Computed values

According to HSE06, interstitial P in 3C-SiC in F-43m (charge +1) (remark: from a small supercell, whose images affect the defect strongly) has a dNN(P–C) of 1.80 Å, a radial force constant of the shortest P–C pair of 10.1 eV/Å², a shortest P–Si distance around P (×2) of 2.12 Å, a P–Si bond-stretching stiffness for each of the 2 Si atoms closest to P of 16.4 eV/Å², a P–Si distance (3rd nearest Si atom) of 2.26 Å and a P–Si stretching force constant for the 3rd nearest Si atom of 7.8 eV/Å².